First-principles data

## RhPdNiAl in F-43m, No. 216
PBEsol+SOC results
magnetization M: 0.19 μB per atom

## AlPSiS in P3m1, No. 156, sheet, 2 layers
PBEsol+D3(BJ) results
remark: doubtful
ionization potential (IP): 5.97 eV